Calculated properties

When rhombohedral AuBa2BrO2 (R-3m) is calculated with SevenNet-l3i5 (machine-learned potential), the V/N is 28.0 Å³ per atom.
We ran PBEsol on the (11-20) surface plane of trigonal BiBr6CsGe (P312) (d_slab = 14.5 Å) and found that its surface energy is 0.13 J m-2.
When Hf3Zr2SSe9 (Cm) is calculated with PET-OMat-S+D3(BJ) (machine-learned potential), the incompressibility is 40 GPa.
We ran r²SCAN on the (110) surface plane of tetragonal Mo2RuTi2 (I4/mmm) (d_slab = 8.7 Å) and found that its surface energy is 2.69 J m-2.
We ran rev-vdW-DF2 on Bi substituting for Si (site 1 of 2) in SiSe2 (P21/c) (1 in 8) and found that its substitution energy is 1.32 eV.
When the point defect v_Ge× (next to 1 Ge and 3 Si) in monoclinic ordered Sn0.3Ge0.3Si0.4 (Cm) (30-atom supercell, referenced to the pure elements) is calculated with r²SCAN (remark: doubtful: a label or description may not fit the structure that was computed), the energy of formation is 2.23 eV.
We ran LDA+SOC on orthorhombic ordered Cu5Hg2Al0.5Ga0.5 (Cmmm) (remark: doubtful: the cell and its end members may not have kept one structure) and found that its ΔH_mix relative to Cu5Hg2Al (I4/mmm) and Cu5Hg2Ga (I4/mmm) is 0.078 meV atom⁻¹.
We ran rMS-RPBEl on triclinic CGe4Si5 (P1) and found that its average DOS within approximately ±0.4 eV of the Fermi level is 0.045 states/eV per atom.
We ran WC on monoclinic BaCaNSbZn (P21/m) and found that its hole eff. mass (directional harmonic avg.) is 0.194 m₀ and its ΔH_mix relative to Ca2ZnNSb (P21/m) and Ba2ZnNSb (P21/m) is -16.15 meV atom⁻¹.
We ran HSE06 on the point defect Zr_La (4-fold site) in orthorhombic La5Ru2Sn (Fmmm) (1/20 substitution) (remark: doubtful: it includes the strain energy of another functional's geometry) and found that its substitution energy is 0.44 eV.
When the point defect Zr_Nb in tetragonal Au2Nb (I4/mmm) (1/9 substitution) is calculated with r²SCAN, the substitution energy is -1.08 eV.
We ran OFR2 on the point defect v_Te× (site 2 of 2) in monoclinic Hf3PtS4Te4 (P2/m) (24-atom supercell, referenced to the pure elements) (remark: doubtful: it includes the strain energy of another functional's geometry) and found that its energy of formation is 2.59 eV.